Task: estimate the WC result for CaGaGe (P63/mmc) (remark: doubtful: it includes the strain energy of another functional's geometry).
Answer: ΔE_f -0.61 eV/atom